Computed values

At the r2SCAN+rVV10 level, Sc2MgHg intermetallic (Fm-3m) shows a bulk modulus B_0 of 71 GPa.

At the r2SCAN+rVV10 level, Rh2Se3 (Pbcn) shows a density ρ of 8.11 g/cc, an E_hull (compound itself excluded from the hull) of -17 meV atom⁻¹, a crystal binding energy relative to isolated atoms of 4.47 eV/atom and a DOS at the Fermi level of 0.06 per eV per atom.